Computed values

Task: estimate the r²SCAN result for Au1 Ba1 Zn1 in P63/mmc, hexagonal.
Answer: volume 27.9 Å³/atom

Task: estimate the r²SCAN result for Al1 Cr1 W2 in Immm, orthorhombic.
Answer: field gradient Vzz (W) 17.3 ×10²¹ V/m², field gradient's asymmetry (W) 0.23, field gradient Vzz (Cr) -4.41 ×10²¹ V/m², field gradient's asymmetry (Cr) 0.12, quadrupole coupling size (Cr) 16.0 MHz and highest NQR line (Cr) 8.02 MHz

Q: What does HSE give for K4 Mn1 Mo3 O12 in P-1, triclinic?
A: The calculated least direct gap is 3.92 eV.

Q: What does r²SCAN give for Pd2 Sc3 Zn3 in P-62m, hexagonal?
A: The mean Bader basin volume (Sc) is 11.4 Å³, the mean Bader basin volume (Pd) is 23.9 Å³ and the mean Bader basin volume (Zn) is 20.7 Å³.